Simulation summary

r2SCAN+rVV10 gives Heusler Co2FeSi(110) on hexagonal NbSi2(10-10) a work of separation per unit area of 3.54 J/m^2, a shortest interatomic distance across the interface of 2.24 Å and a contact potential difference Φ(Co2FeSi) − Φ(NbSi2) of 0.579 eV.
r2SCAN with HSE06 band edges predicts that Ho on CdS(10-10) (remark: this method failed a lab check: a barrier's change between two contacts on one III–V crystal; this method failed a lab check: a barrier's change between two nitrides or other such compounds on Si or Ge; 4f levels left out) has a barrier height Φ_Bn of -0.250 eV and a barrier height Φ_Bp of 2.41 eV.
r2SCAN+rVV10 predicts that rhombohedral RbLaSe2(10-14) on tetragonal InPS4(100) has a work of separation per unit area of 0.404 J/m^2, a shortest interatomic distance across the interface of 2.53 Å and an interfacial dipole shift of -0.384 eV.
r2SCAN+rVV10 predicts that C40 NbGe2(10-10) on fcc Au(111), coincidence cell 2 has a work of separation per unit area of 2.31 J/m^2, a shortest interatomic distance across the interface of 2.53 Å and a contact potential difference Φ(NbGe2) − Φ(Au) of -1.39 eV.
r2SCAN+rVV10 with HSE06 band edges predicts that an orthorhombic Sc2S3(001)/cubic Si(100) junction, coincidence cell 3 has a barrier height for holes going from Sc2S3 to Si of -1.63 eV and a barrier height for electrons going from Si to Sc2S3 of -0.809 eV.
r2SCAN+rVV10 predicts that Pnma ScAlO3(100) on Fm-3m PbS(110), fit 2 has a work of separation per unit area of 0.729 J/m^2, a shortest interatomic distance across the interface of 2.37 Å and an interfacial dipole shift of 0.199 eV.
r2SCAN+rVV10 with HSE06 band edges predicts that R-3m Ba3V2O8(0001) on P63mc ZnO(11-20) has a barrier height for holes going from Ba3V2O8 to ZnO of -0.730 eV and a barrier height for electrons going from ZnO to Ba3V2O8 of 2.09 eV.
r²SCAN gives Y3AlO6 (Cmc21, No. 36) a magnetization M of 0.00 μB/atom.